Simulation summary

At the r2SCAN level, Al at the Σ19 (331)[1-10] symmetric tilt CSL boundary in fcc Cu (on Cu sites, solute coverage 3.59 atoms/nm²) shows a shortest Al–Al interatomic distance of 2.53 Å, a smallest distance between an aluminum atom and any copper atom of 2.58 Å and a normal expansion relative to the clean grain boundary of 0.05 Å.